First-principles data

HSE06 gives AgAuIn2 in P4/mmm (at 10 GPa) a calculated energy band gap of 0.0 eV.